DFT results

| Compound | Space group | Case | Method | Remark | Result |
|---|---|---|---|---|---|
| electron-impact cracking of HCS gas to CS⁺ + H + 2e⁻ | - | - | CCSD(T)//ωB97X-D3(BJ) | not checked against measurements | thermochemical threshold at 0 K 13.44 eV |
| InGaZnO4 in a low-density amorphous state at 5.53 g/cm³ | - | Ga atom (bonded to 4 O; 2.79 Å from the defect) at an O vacancy holding one H (charge -1; as H on metal; the missing O was bonded to 1 In, 1 Ga and 1 Zn; nearest metals Ga at 1.8 Å, Zn at 1.9 Å, In at 2.6 Å, Ga at 2.8 Å and Ga at 3.4 Å) | r²SCAN | not checked against measurements; a learned potential made the glass; metals trap two of the electrons, and in HSE06 such forms are almost never as stable as charge +1; without the cell's charged background, about 0.2 eV higher per unit of positive charge; with the core hole its sign may differ | initial-state chemical shift of the Ga 1s binding energy from its mean in the defect-free film 0.36 eV; Ga 1s BE shift (initial state only, same atom, defective minus pristine) -0.11 eV |
| wurtzite Al0.67Sc0.33N with Ge on 12.5% of the cation sites and compensating vacancies on 4.17% of the cation sites | - | stress-free, one quasi-random Al24Sc16Ge6N48 cell | r2SCAN+rVV10 | - | v_L along c at constant D 8.30 km/s |
| the gas-phase reaction NbCl4(NH2) → NbCl4 + NH2 | - | - | r2SCAN-D4//PBE0-D3(BJ) | not checked against measurements | enthalpy of bond dissociation at 298 K 281.9 kJ/mol |
| polar orthorhombic (Pca21) ZrO2 with Y on 6.25% of the cation sites, compensating vacancies on 1.56% of the O sites and uncompensated vacancies on 3.12% of the O sites | - | stress-free, one quasi-random Zr30Y2O61 cell, uniform polarization reversal with oxygen crossing the cation planes, through Pbcm | GGA-PBEsol | not checked against measurements | ferroelectric switching barrier 124.5 meV per formula unit; E_reversed − E_initial (dopants fixed in place) 18.5 meV per formula unit; half of the polarisation reversal 2P_s along the c-axis 66.7 μC/cm2 |
| adsorbed AlCl3 on hydroxylated bixbyite-type In2O3(111), 3.4 bridging OH/nm² | - | coverage 0.56 per nm², intact | RPA@PBEsol//r2SCAN+rVV10 | not checked against measurements; counts from the monomer, though the vapour can be largely dimers; at best metastable, as a reacted form is lower in r2SCAN+rVV10 | energy of adsorption, negative when adsorption is favorable -2.93 eV |
| LaF3(0001) | - | reaction LaCl2* + F* → La vacancy + LaFCl2(g) at a top La atom (originally bonded to 9 F), 1.33 nm² cell | RPBE//r2SCAN+rVV10 | not checked against measurements | energy required for desorption of the etch product 3.03 eV |
| hydroxylated α-cristobalite SiO2(101) (single silanols, 4.9 OH/nm²) | - | O atom (in Cl3H3HfO4Ta; bonded to H and Ta; donating an H bond to O) of the adsorbed product of the step Ta-O-H* + HfCl4 → Ta-O-HfCl3* + HCl (earlier: TaCl5 binds at O-H and loses Cl as HCl, then H2O replaces the grafted group's Cl with OH, releasing HCl (four times)), coverage 0.61 per nm² | HSE06 ΔSCF on r2SCAN+rVV10 geometries | not checked against measurements; the product may have lower forms | shift in O 1s core ionisation energy relative to oxygen attached to 2 H in H2O gas -2.39 eV |
| hydroxylated m-ZrO2(-111) with 4.5 bridging OH/nm² | - | reaction O-H* + MoO2Cl2 → O-MoO2Cl* + HCl at a full inhibitor layer of butanal (bound by butanal + H* → C4H9O*; 3.0 per nm²), 1.33 nm² cell, gas at 10 Pa | transition-state theory on optB88-vdW//r2SCAN+rVV10 | not checked against measurements; a lower path may exist; from a constrained structure, not a true saddle; the top may be a constrained point on the way into the layer; with estimated vibrations | lg(k/s⁻¹) for the reaction starting from the adsorbed state, 400 °C 6.5 |
| gaseous Ti(N(CH3)2)2(SiH3)Cp | - | - | ωB97X-D3(BJ) | - | electric dipole moment 3.33 D |
| the reaction N2H4* → 2 NH2* on Ru(0001) precovered with 1.3 PhEt per nm² | - | 1.59 nm² cell, PhEt: ethylbenzene | optB88-vdW//rev-vdW-DF2 | the same calculation in rev-vdW-DF2 missed its lab check on clean surfaces' barriers | reaction barrier measured from the adsorbed reactant 0.24 eV; E_TS − E(separately adsorbed products) 1.97 eV |
| Mo(110), with half a layer of O in threefold hollows (2×1) | - | O atom (in C5MoO5; bonded to C; 3.6 Å above the adsorbate-free surface's top heavy atom; one of 2 alike) of reacted Mo(CO)6 (split into C5MoO5 (on Mo and O) and CO (on Mo)), coverage 0.89 per nm² | RPBE ΔSCF on r2SCAN+rVV10 geometries | not checked against measurements; other products may be lower | O 1s XPS chemical shift (work function of the adsorbate-free surface added) from O bound to C in gas-phase molybdenum hexacarbonyl -2.02 eV |
| Re substitutional at the Se site of freestanding single-layer 2H-WSe2 | - | - | HSE | such sites, shapes and spins missed their lab check | total spin magnetisation (q = +1) 2 Bohr magnetons; nearest-neighbour Re–W distance in charge state +1 2.49 angstrom; Bader net charge on rhenium in charge state +1 0.01 e; total spin magnetisation (q = 0) 3 Bohr magnetons; nearest-neighbour Re–W distance in charge state 0 2.62 angstrom; Bader net charge on rhenium in charge state 0 0.05 e |
| aqueous oxidation of the Si-Si bond of SiH2(OH)-SiH2CH3 (a cluster model of carbon-doped silicon) by peracetic acid | - | 3 further explicit waters, etchant at 1 mol/L, multistep oxidation | PBE0-D3(BJ)/SMD//B3LYP-D4 | this method missed its lab check | Gibbs free energy of the reactant complex relative to the separated reactants at 25 °C 16.4 kJ/mol; Gibbs energy change from the separated reactants to the first intermediate (adduct) at 25 °C 69.8 kJ/mol; relative free energy at 25 °C of the adduct formed as the second intermediate, with the sum of the isolated reactants set to zero 39.1 kJ/mol; Gibbs energy of the third transition state relative to the separated reactants (2 Si-O bonds form, Si-Si breaks and O-O breaks, 25 °C) 64.7 kJ/mol; relative Gibbs energy of the post-reaction complex (25 °C, separated reactants as zero) -511.7 kJ/mol |
| 4H-SiC | - | diffusion of silicon-site phosphorus via silicon vacancies, path: the lowest for long-range travel within one plane, charge +1 | r²SCAN | a change of spin could lower the barrier; not checked against measurements | activation energy for migration 5.47 eV |
| a-Al2O3 (7.2 OH/nm²) | - | reaction O-H* + SiH3(nBu) → O-SiH2(nBu)* + H2 (SiH3(nBu) = butylsilane), 1.11 nm² cell | ωB97M-V//r2SCAN+rVV10 | not checked against measurements; one patch of a glass that a learned potential made; the slab has a lower form | reaction energy to the adsorbed products, relative to the separated reactants -1.24 eV; reaction energy from the separated reactants to the separated products -1.10 eV; ΔE_des (gaseous product) 0.14 eV |
| gaseous ZnF(OH) | - | name: fluoro(hydroxo)zinc | ωB97X-D3(BJ) | - | harmonic frequency ω_1 (of 6 modes, lowest first) 162 cm⁻¹; harmonic frequency ω_2 (of 6 modes, lowest first) 170 cm⁻¹; harmonic frequency ω_3 (of 6 modes, lowest first) 608 cm⁻¹; harmonic frequency ω_4 (of 6 modes, lowest first) 752 cm⁻¹; harmonic frequency ω_5 (of 6 modes, lowest first) 790 cm⁻¹; harmonic frequency ω_6 (of 6 modes, lowest first) 3917 cm⁻¹ |
| Al adatom on the CsCl-type RuAl(210) surface with Al termination | - | ideal cut, lowest-energy termination | RPBE | not checked against measurements; uses lower magnetic states in which it wasn't relaxed | ΔE_f^eff vs. stoichiometric bulk at 300 °C 0.36 eV |
| gaseous SnMe3(NSi2H6) | - | name: (disilylamido)trimethyltin | ωB97M-V//ωB97X-D3(BJ) | not checked against measurements | vertical ionization potential 8.90 eV; adiabatic ionisation potential (AIP) 8.32 eV |
| solid MgO | Fm-3m | etch reaction MgO(s) + 2 CH3OH(g) → Mg(OCH3)2(g) + H2O(g) | RPBE//r2SCAN+rVV10 | only r2SCAN+rVV10 has a lab check's verdict | ΔE_overall per atom removed 2.37 eV |
| the gas-phase reaction Si(CH3)3(N(CH3)2) + Si(OH)(OSiH3)3 → Si(CH3)3(OSi(OSiH3)3) + HN(CH3)2 | - | second reactant: a molecular model of a lone silanol; surface modeled: silica | ωB97M-V//ωB97X-D3(BJ) | not checked against measurements | ΔH‡(298 K) relative to separated reactants on the singlet surface 15.7 kJ/mol |
| fragmentation of surface-bound Ni(CO)4 into surface-bound Ni(CO)3 and CO on NiSi(111) with Ni/Si termination and a pre-existing Si adlayer of 2.6 atoms nm⁻² | - | 1.16 nm² cell | harmonic transition-state theory on RPBE//rev-vdW-DF2 | only an estimate, as no saddle converged; may be too fast, as any rise to the separated fragments isn't counted; the reactant is unbound in this method, so this means little | log10(k_f/s⁻¹) at 200 °C 0.0; log10(k_f/s⁻¹) at 300 °C 2.0; log10(k_f/s⁻¹) at 400 °C 3.5 |
| bare monoclinic HfO2(001) | - | ordered monolayer of the carboxylic acid C12H24O2 (R-COOH → RCOO* + H*, R = undecyl, H* on a surface anion) | r2SCAN+rVV10 on rev-vdW-DF2 geometries | this kind of calculation missed its lab check; at one density or more, includes a rearrangement of the surface | most favorable packing density by energy per molecule (2.53 or 3.79) 2.53 molecules/nm² |
| Si | No. 227 | primary Si recoil, bonded to 4 Si, 144-atom cell at 0 K, kicked along [0.72 1 0.27], 24° from pointing at a bonded neighbour, on a line that passes 1.0 Å from the Si atom 2.1 Å ahead, one trajectory after a recoil of 20.6 eV | HSE06 on r2SCAN geometries | not checked against measurements | max. PE over trajectory frames (perfect lattice taken as zero) 18.33 eV |